1. initially bare β-Si3N4(10-10) surface after substitution of 3 F for each of 1.5 N atoms per nm², reaction N(surface) + 3/2 F2(g) → 3 F(surface) + 1/2 N2(g), periodic surface cell, 1.32 nm² in area: rev-vdW-DF2//r²SCAN+rVV10 (remark: not checked against measurements; a rebuilt layer, which a real surface needn't reach) cumulative average reaction energy up to this coverage, starting from zero -14.56 eV